{"formula": "wurtzite GaN", "sg": "P63mc", "case": "Mn on Ga's site next to Zn on Ga's site, charge -1, spin 2, about Cs symmetry, nucleus: Ga with 4 N at 1.95 Å, 3.2 Å from the atom with the most spin, mean of 2 alike", "xc": "r2SCAN on HSE06 geometries", "⁶⁹Ga quadrupole coupling constant [MHz]": -2.09, "∫(ρ↑ − ρ↓) dV over the atom's Voronoi cell [electrons]": 0.005}